DFT results

r²SCAN+rVV10 run on I41/a CaWO4(001)/I41/amd In2S3(001) finished: work of separation = 0.691 J/m², shortest distance across = 2.25 Å, interface dipole = -0.309 eV
HSE06 with r²SCAN's spin-orbit shift run on WSeS on PtTeS finished: calculated lower sheet's gap = 1.23 eV, calculated upper sheet's gap = 1.90 eV